Q: What does ωB97M-V/C-PCM//B3LYP-D4 give for the aqueous cleavage of the Zn-O bond of Zn(OH)(H2O)2-OZn(OH)(H2O)2 (a cluster model of an oxide of In, Ga, Zn or Sn, such as IGZO or ITO) by water (helped by NH3) (3 additional explicit water molecules, 1 M etchant, hydrolysis) (remark: this method missed its lab check; the change with temperature is unreliable; the metal has fewer neighbors than in many solids, so may react far more easily than its film; the metal may hold too few waters; ωB97M-V's barriers on metals are below measured ones; forms with a further bridge, which can be much lower, were left out)?
A: The log10 of the Eyring rate per bond in s⁻¹ (80 °C, 1 mol/L of etchant) is 2.8.

Task: estimate the ωB97M-V/C-PCM//B3LYP-D4 result for the cleavage of the Si–C bond in Si(OH)F2-CH2SiH3 (model cluster for SiC or SiCO) by aqueous F⁻ (3 additional explicit water molecules, 1 M etchant, associative mechanism) (remark: this method missed its lab check; the change with temperature is unreliable).
Answer: log10 of the Eyring rate per bond in s⁻¹ (80 °C, 1 mol/L of etchant) -7.9

Q: What does r²SCAN-D4/SMD//B3LYP-D4 give for the aqueous cleavage of the Si-C bond of Si(CH3)3-CH3 (a cluster model of a low-k organosilicate) by water (3 further explicit waters, in pure water, dissociative path) (remark: this method missed its lab check; the change with temperature is unreliable)?
A: The log10 of the Eyring rate per bond in s⁻¹ (80 °C, in pure water) is -18.2 and the log10 of the Eyring rate per bond in s⁻¹ (160 °C, in pure water) is -13.6.

Q: What does LC-ωPBE-D3(BJ)/SMD//B3LYP-D4 give for Si–O bond cleavage in Si(OH)F2-OSiH3 (a cluster model of SiO2) by F⁻ in aqueous solution (1 further explicit water, etchant at 1 mol/L, associative path) (remark: this method missed its lab check; the change with temperature is unreliable; with so few waters the separated reactants lie too high, so the etchant seems too reactive)?
A: The log10 of the Eyring rate per bond in s⁻¹ (80 °C, 1 mol/L of etchant) is 0.4.

Task: estimate the ωB97M-V/C-PCM//B3LYP-D4 result for the breaking of the Si-C bond in a cluster model of SiC or SiCO, Si(OH)3-CH2SiH3, by H2O in the aqueous phase (1 further explicit water, in pure water, direct path with no adduct) (remark: this method missed its lab check; the change with temperature is unreliable).
Answer: log10 of the Eyring rate per bond in s⁻¹ (80 °C, in pure water) -17.5 and log10 of the Eyring rate per bond in s⁻¹ (160 °C, in pure water) -13.2

Task: estimate the ωB97M-V/C-PCM//B3LYP-D4 result for the bond-cleaving attack of water, assisted by ethylenediamine (en), on the Si–N bond of the Si3N4 cluster model SiF3-N(SiH3)2 in the aqueous phase (3 additional explicit water molecules, 1 M etchant, associative mechanism) (remark: this method missed its lab check; the change with temperature is unreliable; ωB97M-V's Si-N barriers are far below those from measured etch rates).
Answer: log10 of the Eyring rate per bond in s⁻¹ (80 °C, 1 mol/L of etchant) 5.5

Q: What does DLPNO-CCSD(T)/CBS//B3LYP-D4 plus ωB97M-V/SMD solvation give for Si-Cl bond cleavage in Si(SiH3)3-Cl (cluster model of halogen-etched Si) by aqueous OH⁻ (reactants plus 3 explicit H2O, etchant conc. 1 M, direct non-adduct route) (remark: this method missed its lab check; the change with temperature is unreliable; rough, as its top isn't a saddle)?
A: The log10 of the Eyring rate per bond in s⁻¹ (80 °C, 1 mol/L of etchant) is 4.1.

Task: estimate the ωB97M-V/C-PCM//B3LYP-D4 result for the aqueous cleavage of the Si-H bond of Si(NH2)3-H (a cluster model of hydrogen-rich nitride or polysilazane) by OH⁻ (3 additional explicit water molecules, 1 M etchant, associative mechanism) (remark: this method missed its lab check; the change with temperature is unreliable).
Answer: log10 of the Eyring rate per bond in s⁻¹ (80 °C, 1 mol/L of etchant) 1.4

Task: estimate the PBE0-D3(BJ)/SMD//B3LYP-D4 result for the aqueous oxidation of the Si-Si bond of Si(OH)-Si at a corner of a ten-atom cage cut from silicon and capped with H, as on a (111) face (a cluster model of silicon) by peracetic acid (stepwise oxidative pathway, 1 M etchant, 3 added explicit waters) (remark: this method missed its lab check; the change with temperature is unreliable).
Answer: log10 of the Eyring rate per bond in s⁻¹ (80 °C, 1 mol/L of etchant) -0.9

Q: What does r²SCAN-D4/SMD//B3LYP-D4 give for the aqueous cleavage of the Si-O bond of Si(OH)3-OGa(OH)2(H2O) (a cluster model of a silicate of Ga) by OH⁻ (3 further explicit waters, etchant at 1 mol/L, associative path) (remark: this method missed its lab check; the change with temperature is unreliable; the metal has fewer neighbors than in many solids, so may react far more easily than its film; the metal may hold too few waters; forms with a further bridge, which can be much lower, were left out)?
A: The log10 of the Eyring rate per bond in s⁻¹ (80 °C, 1 mol/L of etchant) is -1.7.

Q: What does r²SCAN-D4/SMD//B3LYP-D4 give for the aqueous cleavage of the Ge-Sn bond of GeH2(OH)-SnH3 (a cluster model of GeSn) by water (3 further explicit waters, in pure water, direct path with no adduct) (remark: this method missed its lab check; the change with temperature is unreliable)?
A: The log10 of the Eyring rate per bond in s⁻¹ (80 °C, in pure water) is -4.4 and the log10 of the Eyring rate per bond in s⁻¹ (160 °C, in pure water) is -2.6.

Q: What does ωB97M-V/C-PCM//B3LYP-D4 give for water attack on cluster-modeled SiGe (Si(GeH3)2F-GeH3) with Si-Ge bond rupture in aqueous solution (associative reaction in pure water with 3 more waters included explicitly) (remark: this method missed its lab check; the change with temperature is unreliable; ωB97M-V's barriers for Ge and SiGe are far above those from measured etch rates)?
A: The log10 of the Eyring rate per bond in s⁻¹ (80 °C, in pure water) is -2.4 and the log10 of the Eyring rate per bond in s⁻¹ (160 °C, in pure water) is -1.1.

Task: estimate the DLPNO-CCSD(T)/CBS//B3LYP-D4 plus ωB97M-V/SMD solvation result for the aqueous cleavage of the Si-H bond of Si(SiH3)3-H (a cluster model of silicon) by HF with HCl (reactants plus 3 explicit H2O, preformed etchant complex conc. 1 M, direct non-adduct route) (remark: this method missed its lab check; the change with temperature is unreliable).
Answer: log10 of the Eyring rate per bond in s⁻¹ (80 °C, 1 mol/L of preassociated etchant) -3.5

Q: What does ωB97M-V/C-PCM//B3LYP-D4 give for HF-mediated Ge–Sn bond scission in the GeSn model cluster Ge(OH)3-SnH3 in water (3 additional explicit water molecules, 1 M etchant, associative mechanism) (remark: this method missed its lab check; the change with temperature is unreliable)?
A: The log10 of the Eyring rate per bond in s⁻¹ (80 °C, 1 mol/L of etchant) is -8.3.

Task: estimate the DLPNO-CCSD(T)/CBS//B3LYP-D4 plus ωB97M-V/SMD solvation result for HF2⁻-induced splitting of Si(OH)3-OSiH3 (SiO2 model cluster) at its Si–O bond under aqueous conditions (3 additional explicit water molecules, 1 M etchant, associative mechanism) (remark: this method missed its lab check; the change with temperature is unreliable).
Answer: log10 of the Eyring rate per bond in s⁻¹ (80 °C, 1 mol/L of etchant) 3.2

Task: estimate the PBE0-D3(BJ)/SMD//B3LYP-D4 result for the aqueous cleavage of the Si-O bond of Si(OH)2F-OSiH3 (a cluster model of SiO2) by NH2O⁻ (3 further explicit waters, etchant at 1 mol/L, associative path) (remark: this method missed its lab check; the change with temperature is unreliable).
Answer: log10 of the Eyring rate per bond in s⁻¹ (80 °C, 1 mol/L of etchant) 2.4